crystal  space group  case  functional  remark  result
Cd4Mg2Se5Te  Cm  -  PET-OMat-S (machine-learned potential)  -  bulk elastic modulus 43 GPa
NaLi2AgSr2S4  Cm  -  PET-OMat-S (machine-learned potential)  -  Hill shear modulus 22.88 GPa; polycrystalline Young's modulus (Hill) 58.27 GPa; maximum phonon frequency at Γ (simulation cell) 320.1 cm⁻¹; energy relative to the composition-weighted average of NaLi3Sr2S4 and NaAg3Sr2S4 in their Cm forms 0.331 meV per atom; ν_H 0.273; polycrystalline longitudinal elastic wave velocity v_l 4.700 km s⁻¹
Y3InN  Pm-3m  ε_biax = +0.75% in the (001) plane  r²SCAN  -  intrinsic resistivity at 300 K 25.7 micro-ohm cm
LiC2S2  C2/m  -  PBEsol  without LO-TO splitting  highest optical phonon frequency at Γ 1477 cm⁻¹
GaBP2  R3m  +3% uniaxial strain along [1-100]  PET-MAD-S 1.6+D3(BJ) (machine-learned potential)  -  strain energy per atom 7.931 meV per atom; applied uniaxial stress (σ > 0 for tension) 5.376 GPa
Ta2InC  R3m  -  PBEsol  -  density of states N(E) averaged over approximately E_F ± 0.2 eV 0.387 states/eV per atom; avg. Fermi velocity v_F 4.996 10⁵ m/s
Ag10InSn  C2/m  -  LDA  doubtful: it includes the strain energy of another functional's geometry  formation energy per atom 0.00 eV/atom
ordered Ba0.75Ca0.25Se  P4/mmm  -  PBEsol  without LO-TO splitting  highest optical phonon frequency at Γ 188 cm⁻¹